Simulation summary

Formula; Space group; System; Functional; Remark; Lattice thermal conductivity κ_L at room temperature including only the force-constant perturbation of the defect [W/mK]
3C-SiC; F-43m; Sn on C's site, charge +2, 2 unpaired electrons, no free-carrier scattering, 1e20 defects/cm³; PBEsol (partly with r2SCAN force constants) + T-matrix and Boltzmann transport; "the same calculation in r2SCAN missed its lab check on dopants that give free carriers; the defect's scattering is probably a little low; leaves out scattering by the defect's spin or reorientation; may not be converged in the phonon mesh; rough, as its electronic state depends on the k-points"; 196